Calculated properties

BaNb7O9 [P4/mmm], F_{i} | r2SCAN meta-GGA | E_b of one added F atom: 1.66 eV | volume occupied by a single inserted F atom: 3.1 Å3 | M_tot(host cell + one F atom) − M_tot(host cell): 0.00 μ_B